At the ωB97X-D3(BJ) level, gaseous OsBr3 (name: osmium tribromide) shows a shortest Os-Br distance (center to ligand) of 2.301 Å, a longest Os-Br distance (center to ligand) of 2.346 Å, a smallest Br-Os-Br angle of 106 degrees and a largest Br-Os-Br angle of 148 degrees.